The reaction Hf(NMe2)4 → Hf(NMe2)3* + NMe2* (Hf(NMe2)4 = tetrakis(dimethylamido)hafnium) at a full inhibitor layer of hexafluoroacetylacetone (enol) (bound by Hhfac → C5HO2F6* + ½ H2; 2.7 per nm²), less one molecule per cell, on Cu (111), bare (1.48 nm² periodic slab model) was studied in r2SCAN+rVV10 (remark: not checked against measurements; the inhibitors move aside, over an unknown barrier), where its ETS − E(separated reactants) equals 0.38 eV, its surface reaction barrier starting from the adsorbed state equals 1.55 eV and its adsorbed-product state energy with respect to the isolated reactants equals 0.03 eV.
Within optB88-vdW//r2SCAN+rVV10, the reaction Si(OH)(OtBu)3 → C12H27O4Si* + H* (by O-H scission; Si(OH)(OtBu)3 = tris(tert-butoxy)(hydroxy)silane) on Mo (110), bare (1.12 nm² periodic slab model) (remark: r2SCAN+rVV10 missed its lab check on barriers; crowded by its periodic images) is found to have an ETS − E(separated reactants) of -1.51 eV.
The reaction Al-O + H2 → Al-H + H-O of one molecule with one Al-O bond in glassy Al₂O₃ (one bond chosen for a low-lying TS, d(Al–O) = 1.72 Å, ∠Al–O–Al = 127° and 148° from this bond, 4 O on the attacked Al, 3 Al on the leaving O) was studied in PBE0-D3(BJ) on r2SCAN+rVV10 geometries (remark: barely checked against measurements; a learned potential made the glass; other bonds change too; probably about 0.2 eV too low, to judge by coupled cluster on molecules; the search is unsure in glasses with a metal; the attacked bond doesn't fully break; includes a lasting rearrangement of the glass; a higher saddle may lie on the way), where its energy of the activated complex relative to the free gas and the bare glass equals 0.91 eV.
Within r2SCAN+rVV10, the reaction SiH3(NiPr2) → SiH2(NiPr2)* + H* (SiH3(NiPr2) = (diisopropylamino)silane) at a full inhibitor layer of butanethiol (bound by BuSH → C4H9S* + ½ H2; 5.7 per nm²), less one molecule per cell, on Ru (0001), bare (1.57 nm² periodic slab model) (remark: not checked against measurements; the top may be a constrained point on the way into the layer) is found to have an ETS − E(separated reactants) of 0.39 eV.
Within r2SCAN on r2SCAN+rVV10 geometries, the reaction Si-C + H2 → Si-H + H-C of one molecule with one Si-C bond in amorphous silicon oxycarbide with 9% C and no H (modelled as Si42C10O64) (at one 1.98 Å bond picked for a low transition state and for a low product, with the attacked Si bonded to 3 O and 1 C, and the leaving C to 4 Si at angles of 108°, 108° and 120° to the bond) (remark: barely checked against measurements; the glass is a bond-switching model; other bonds change too; probably about 0.2 eV too low, to judge by coupled cluster on molecules) is found to have an energy of the activated complex relative to the free gas and the bare glass of 1.84 eV and an E_act with respect to the molecule's most favorable state next to the bond of 1.89 eV.
The reaction HfI4 → HfI3* + I* on hydroxylated monoclinic ZrO2(-111), with 4.5 bridging OH per nm² (1.33 nm² cell) was studied in r2SCAN+rVV10 (remark: this method missed its lab check on barriers), where its ETS − E(separated reactants) equals -2.83 eV.
The reaction O-[C4H12NSi]* + Hf(NEtMe)4 → O-Hf(NEtMe)3* + [C4H12NSi]NEtMe (Hf(NEtMe)4 = tetrakis(ethylmethylamido)hafnium) at a full inhibitor layer of bis(dimethylamino)dimethylsilane (bound by SiMe2(NMe2)2 + H* → SiC4H12N* + C2H7N; 2.1 per nm²), less one molecule per cell, on a-SiO₂ (4.1 OH/nm²) (1.45 nm² periodic slab model) was studied in r2SCAN+rVV10 (remark: not checked against measurements; one patch of a glass that a learned potential made; the reference layer relaxed to a lower form; the slab has a lower form), where its ETS − E(separated reactants) equals 1.04 eV, its surface reaction barrier starting from the adsorbed state equals 1.93 eV, its adsorbed-product state energy with respect to the isolated reactants equals -0.66 eV and its ΔE_rxn (separated reactants → separated products) equals 0.00 eV.
The reaction Mo(cht)(CO)3 → C10H7MoO3* + H* (by C-H scission, on the surface's metal atoms; Mo(cht)(CO)3 = tricarbonyl(cycloheptatriene)molybdenum) at a full inhibitor layer of butylphosphonic acid (bound by BuPO3H2 → PC4H10O3* + ½ H2; 5.6 per nm²), less one molecule per cell, on bare TiN(100) (1.78 nm² cell) was studied in rev-vdW-DF2//r2SCAN+rVV10 (remark: not checked against measurements; from a constrained structure, not a true saddle), where its ETS − E(separated reactants) equals 4.16 eV and its inhibitor-induced shift in transition-state energy (inhibited minus uninhibited surface, each at its best site) equals 4.32 eV.
The reaction MoCl5 → MoCl4* + Cl* at a full inhibitor layer of 1-hexyne (bound by BuCCH → C6H9* + ½ H2; 5.4 per nm²) on W (110), bare (1.48 nm² periodic slab model) was studied in optB88-vdW//r2SCAN+rVV10 (remark: not checked against measurements; an unconfirmed saddle; the top may be a constrained point on the way into the layer), where its ETS − E(separated reactants) equals 0.88 eV and its inhibitor-induced shift in transition-state energy (inhibited minus uninhibited surface, each at its best site) equals 6.87 eV.
The reaction Si-O + NH3 → Si-NH2 + H-O of one molecule with one Si-O bond in FSG dielectric (SiOF) with [F] = 7 at.% (Si₃₆F₈O₆₈) (at one Si–O–Si bridge of 123° chosen for a low-energy transition state and product, scissile bond 1.63 Å, 4 O around the attacked Si, 2 Si around the leaving O) was studied in r2SCAN+rVV10 (remark: barely checked against measurements; the glass is a bond-switching model; probably about 0.2 eV too low, to judge by coupled cluster on molecules), where its energy of the activated complex relative to the free gas and the bare glass equals 0.39 eV.
The reaction [C5H7O2]* + RuCpEt(CO)2 → [C5H7O2]Ru(C5H5)Et(CO)* + CO (RuCpEt(CO)2 = dicarbonyl(cyclopentadienyl)(ethyl)ruthenium) at a full inhibitor layer of acetylacetone (enol) (bound by Hacac + NH2* → C5H7O2* + NH3; 3.4 per nm²) on amorphous Si3N4 with 4.3 NH2 and 4.3 NH per nm² (1.16 nm² cell) was studied in optB88-vdW//r2SCAN+rVV10 (remark: not checked against measurements; an unconfirmed saddle; its edge-sharing tetrahedra may be unusually reactive; one patch of a glass that a learned potential made; the slab has a lower form), where its ETS − E(separated reactants) equals 1.30 eV and its surface reaction barrier starting from the adsorbed state equals 2.13 eV.
Within r2SCAN on r2SCAN+rVV10 geometries, the reaction Zr-O + H2O → Zr-OH + H-O of one molecule with one Zr-O bond in amorphous ZrSiO4 (at one 2.12 Å bond picked as typical, with the attacked Zr bonded to 7 O, and the leaving O to 3 Zr at angles of 109° and 132° to the bond) (remark: barely checked against measurements; a learned potential made the glass; other bonds change too; probably about 0.2 eV too low, to judge by coupled cluster on molecules; the search is unsure in glasses with a metal; the attacked bond doesn't fully break; includes a lasting rearrangement of the glass) is found to have an energy of the activated complex relative to the free gas and the bare glass of 1.25 eV.
Within PBE0-D3(BJ) on r2SCAN+rVV10 geometries, the reaction Hf-O + H2O → Hf-OH + H-O of one molecule with one Hf-O bond in amorphous HfO2 (mean over 3 typical bonds) (remark: barely checked against measurements; a learned potential made the glass; probably about 0.2 eV too low, to judge by coupled cluster on molecules; the search is unsure in glasses with a metal; many such bonds gave no path; at some sites the attacked bond doesn't fully break; at some sites it includes a lasting rearrangement of the glass; at some sites a higher saddle may lie on the way) is found to have an energy of the activated complex relative to the free gas and the bare glass of 2.06 eV.
Within rev-vdW-DF2 on r2SCAN+rVV10 geometries, the reaction Al-O + H2O → Al-OH + H-O of one molecule with one Al-O bond in glassy HfAl₂O₅ (2-bond average, typical sites) (remark: barely checked against measurements; a learned potential made the glass; probably about 0.2 eV too low, to judge by coupled cluster on molecules; the search is unsure in glasses with a metal; many such bonds gave no path; the molecule may have easier ways to react; at some sites the attacked bond doesn't fully break; at some sites a higher saddle may lie on the way; at some sites it includes a lasting rearrangement of the glass) is found to have an energy of the activated complex relative to the free gas and the bare glass of 1.34 eV.
The reaction Si-Si + NH3 → Si-NH2 + H-Si of one molecule with one Si-Si bond in hydrogenated amorphous silicon carbide (a-SiC:H, 42 at.% H, Si₄₀C₄₄H₆₀ cell) (at one 2.39 Å bond picked for a low product, with the attacked Si bonded to 1 H, 2 C and 1 Si, and the leaving Si to 2 C and 2 Si at angles of 95°, 115° and 130° to the bond) was studied in rev-vdW-DF2 on r2SCAN+rVV10 geometries (remark: barely checked against measurements; the glass is a bond-switching model; other bonds change too; probably about 0.2 eV too low, to judge by coupled cluster on molecules), where its energy of the activated complex relative to the free gas and the bare glass equals 3.25 eV and its E_act with respect to the molecule's most favorable state next to the bond equals 3.27 eV.
The reaction Si-N + HF → Si-F + H-N of one molecule with one Si-N bond in glassy Si₂N₂O (min. found across such bonds) was studied in r2SCAN on r2SCAN+rVV10 geometries (remark: barely checked against measurements; a learned potential made the glass; probably about 0.2 eV too low, to judge by coupled cluster on molecules; the molecule may have easier ways to react; the attacked bond doesn't fully break), where its energy of the activated complex relative to the free gas and the bare glass equals 0.14 eV.
Within PBE0-D3(BJ) on r2SCAN+rVV10 geometries, the reaction Si-O + NH3 → Si-NH2 + H-O of one molecule with one Si-O bond in amorphous SiOCN network in which 11% of the atoms are hydrogen (simulation cell Si₄₀O₄₀N₁₈C₁₀H₁₄) (at one 1.68 Å bond picked for a low transition state, with the attacked Si bonded to 2 O, 1 N and 1 C, and the leaving O to 2 Si at an angle of 153° to the bond) (remark: barely checked against measurements; the glass is a bond-switching model; probably about 0.2 eV too low, to judge by coupled cluster on molecules; the highest of 2 saddles) is found to have an energy of the activated complex relative to the free gas and the bare glass of 0.45 eV.
Within r2SCAN on r2SCAN+rVV10 geometries, the reaction Si-N + H2S → Si-SH + H-N of one molecule with one Si-N bond in hydrogenated amorphous SiCN with 39 atomic percent hydrogen (simulated as Si₃₆N₂₂C₂₈H₅₄) (attack at Si bearing 1 N and 3 C, one 1.75 Å bond chosen as representative, leaving N attached to 3 Si with its other bonds 119° and 143° from it) (remark: barely checked against measurements; the glass is a bond-switching model; probably about 0.2 eV too low, to judge by coupled cluster on molecules) is found to have an energy of the activated complex relative to the free gas and the bare glass of 2.34 eV and an E_act with respect to the molecule's most favorable state next to the bond of 2.23 eV.
The reaction B-O + HCl → B-Cl + H-O of one molecule with one B-O bond in Si₂₈B₆P₄O₇₅ model of BPSG with three B and two P for every 14 Si (for cleavage of one typical 1.38 Å bond between the B under attack (bound to 3 O) and the departing O (bound to 1 B and 1 P, bond angle 142°)) was studied in r2SCAN+rVV10 (remark: barely checked against measurements; the glass is a bond-switching model; probably about 0.2 eV too low, to judge by coupled cluster on molecules), where its energy of the activated complex relative to the free gas and the bare glass equals 1.41 eV and its E_act with respect to the molecule's most favorable state next to the bond equals 1.61 eV.
Within HSE06-D3(BJ)//r2SCAN+rVV10, the reaction [C4H10O3P]* + Ru(tmm)(CO)3 → [C4H10O3P]Ru(tmm)(CO)2* + CO (Ru(tmm)(CO)3 = tricarbonyl(trimethylenemethane)ruthenium) at a full inhibitor layer of butylphosphonic acid (bound by BuPO3H2 + OH* → PC4H10O3* + H2O; 5.6 per nm²) on Cu₂O(100) surface bearing 5.6 bridging OH groups per nm², representing the native oxide of copper (1.43 nm² periodic slab model) (remark: not checked against measurements; from a constrained structure, not a true saddle) is found to have an ETS − E(separated reactants) of 7.00 eV and a surface reaction barrier starting from the adsorbed state of 7.38 eV.
Within r2SCAN on r2SCAN+rVV10 geometries, the reaction B-N + H2 → B-H + H-N of one molecule with one B-N bond in sp²-bonded a-BN (3-bond average, typical sites) (remark: barely checked against measurements; the glass is a bond-switching model; probably about 0.2 eV too low, to judge by coupled cluster on molecules; at some sites the attacked bond doesn't fully break) is found to have an energy of the activated complex relative to the free gas and the bare glass of 2.04 eV and an E_act with respect to the molecule's most favorable state next to the bond of 1.58 eV.
The reaction Hf-N + NH3 → Hf-NH2 + H-N of one molecule with one Hf-N bond in amorphous Hf2Si2O5N2 (at one 2.06 Å bond picked for a low transition state, with the attacked Hf bonded to 3 O and 2 N, and the leaving N to 4 Hf at angles of 94°, 103° and 136° to the bond) was studied in r2SCAN+rVV10 (remark: barely checked against measurements; a learned potential made the glass; other bonds change too; probably about 0.2 eV too low, to judge by coupled cluster on molecules; the search is unsure in glasses with a metal; the attacked bond doesn't fully break), where its energy of the activated complex relative to the free gas and the bare glass equals -0.01 eV and its E_act with respect to the molecule's most favorable state next to the bond equals 1.46 eV.
Within optB88-vdW//r2SCAN+rVV10, the reaction O-H* + TiCl4 → O-TiCl3* + HCl on disordered RuO₂ layer on Ru(0001), with 3.8 OH per nm² (a model of ruthenium's native oxide) (1.57 nm² periodic slab model) (remark: r2SCAN+rVV10 missed its lab check on barriers; a structure isn't fully relaxed; its electronic state is in doubt; one patch of a glass that a learned potential made; other bonds change too) is found to have an ETS − E(separated reactants) of -0.86 eV.
Within r2SCAN on r2SCAN+rVV10 geometries, the reaction Si-C + HF → Si-F + H-C of one molecule with one Si-C bond in hydrogenated amorphous silicon carbonitride (SiCN:H) with 21% H (modelled as Si46N32C26H28) (at one 1.91 Å bond picked as typical, with the attacked Si bonded to 2 N and 2 C, and the leaving C to 1 H and 3 Si at angles of 97°, 112° and 127° to the bond) (remark: barely checked against measurements; the glass is a bond-switching model; this glass's gap and easiest reactions may be those of defects; probably about 0.2 eV too low, to judge by coupled cluster on molecules) is found to have an energy of the activated complex relative to the free gas and the bare glass of 1.49 eV and an E_act with respect to the molecule's most favorable state next to the bond of 1.94 eV.